Calculated properties

Task: estimate the DFT (PBEsol) result for a (001) slab of barium silver iodide BaAgI₃ in No. 12 (20.3 Å slab).
Answer: surface energy γ 0.16 J m-2

Task: estimate the HISS+SOC result for a Mo₂ZrSiC₄(11-20) slab in No. 156 (8.5 Å slab) (remark: doubtful: it includes the strain energy of another functional's geometry).
Answer: surface energy γ 2.14 J m-2

Q: What does mBEEF give for the (001) surface of InSn3Bi in P21/m (8.7 Å film) (remark: doubtful: it includes the strain energy of another functional's geometry)?
A: The surface energy γ is 0.29 J m-2.

Task: estimate the DFT (PBEsol) result for a (100) slab of magnesium zinc sulfide MgZn₂S₃ in No. 36 (5.8 Å slab).
Answer: surface energy γ 0.50 J m-2

Q: What does DFT (PBEsol) give for an AlGa₄As₃Sb₂(11-20) slab in No. 160 (4.1 Å slab)?
A: The surface energy γ is 0.49 J m-2.

Task: estimate the r2SCAN+rVV10 result for a (100) slab of strontium copper nickel fluoride SrCuNiF₆ in No. 5 (5.4 Å slab).
Answer: surface energy γ 0.55 J m-2

Q: What does DFT (PBEsol) give for a Ba₂HgSbBi(100) slab in No. 36 (9.8 Å slab)?
A: The surface energy γ is 0.59 J m-2.

Q: What does HSEsol+SOC give for an intermetallic Sc₅Bi(100) slab in No. 65 (8.9 Å slab) (remark: doubtful: it includes the strain energy of another functional's geometry)?
A: The surface energy γ is 1.07 J m-2.

Task: estimate the r2SCAN+SOC result for a (001) slab of niobium platinum germanide NbPtGe in No. 62 (3.7 Å slab) (remark: doubtful: it includes the strain energy of another functional's geometry).
Answer: surface energy γ 1.68 J m-2

Task: estimate the PET-OMat-S (machine-learned potential) result for an intermetallic Ru₂Co₃Ni(11-20) slab in No. 156 (5.2 Å slab).
Answer: surface energy γ 2.60 J m-2

Q: What does PET-OMat-S (machine-learned potential) give for a (100) slab of palladium gold antimonide Pd₅Au₂Sb in No. 139 (10.2 Å slab)?
A: The surface energy γ is 1.15 J m-2.

Task: estimate the HSE06 hybrid DFT result for the (10-10) surface of CaPd4Ga2Al in R-3m (5.0 Å film) (remark: doubtful: it includes the strain energy of another functional's geometry).
Answer: surface energy γ 1.07 J m-2

Task: estimate the DFT (PBEsol) result for an intermetallic MgY₄Zn₂Al(10-10) slab in No. 166 (5.9 Å slab).
Answer: surface energy γ 1.25 J m-2

Task: estimate the DFT (PBEsol) result for a (11-20) slab of aluminum gallium nitride AlGaN₂ in No. 156 (7.9 Å slab).
Answer: surface energy γ 2.14 J m-2

Task: estimate the r2SCAN meta-GGA result for an intermetallic Zr₃RhGa₅(10-10) slab in No. 189 (11.4 Å slab).
Answer: surface energy γ 1.52 J m-2

Task: estimate the MS1 result for the (001) surface of Rb in I4/mmm (10.7 Å film) (remark: doubtful: it includes the strain energy of another functional's geometry).
Answer: surface energy γ 0.09 J m-2